Calculated properties

r²SCAN predicts that In2CaS3O (Cm) (remark: without LO-TO splitting) has a highest Γ-point phonon frequency of 466 cm⁻¹. PET-MAD-S 1.6 (machine-learned potential) gives V2S3 (R-3c) (at 4 GPa) (remark: without LO-TO splitting) a highest Γ-point phonon frequency of 454 cm⁻¹. GGA-PBEsol predicts that Bi2Cs2O5 (P1) (-1.5% uniaxial strain along [100]) (remark: without LO-TO splitting) has a highest Γ-point phonon frequency of 541 cm⁻¹. GGA-PBEsol predicts that ordered CdS0.2Se0.4Te0.4 (R3m) (remark: without LO-TO splitting) has a highest Γ-point phonon frequency of 204 cm⁻¹.